DFT results

We ran GLLB-SC on tetragonal Mg₃ZnO₄ (P4/mmm) (uniaxially strained by -2.4% along [001]) and found that its calculated band gap is 4.87 eV.

We ran PBE on cubic BaSrCr₂O₆ (Fm3̄m) and found that its net spin moment is 0.00 μ_B/atom.

We ran RPBE on rhombohedral In₃AlO₆ (R3) (remark: doubtful) and found that its direction-averaged hole mass mh (harmonic mean) is 2.432 m_0.

We ran PBEsol on trigonal Al₂AsSb (P3m1) (with the lattice vectors of Ga₂AsSb) (remark: without LO-TO splitting) and found that its highest-frequency Γ mode without LO–TO splitting is 362 cm-1.

When PbGeCS (P3m1) (-1.5% biaxial strain in the (0001) plane, other dimensions held) is calculated with PBE+D3 (remark: doubtful), the density of states within about 0.2 eV of the Fermi energy is 0.095 states/eV per atom.

When MnCo3PbSn3 (R3) is calculated with PBEsol, the mass per unit volume is 10.31 g/cc, the average nearest-neighbor distance is 2.594 Å, the cell length a is 7.143 Å, the unit-cell parameter c is 8.692 Å and the mean distance between the tin site and the 8 closest atoms is 2.749 Å.

We ran PBE on orthorhombic VCr₂O₆ (Cmmm) and found that its net spin moment is 0.56 μ_B/atom.

We ran PBEsol on TiVFe2 (P4/mmm) (-1% biaxial strain in the (001) plane) and found that its net spin moment is 0.16 μ_B/atom.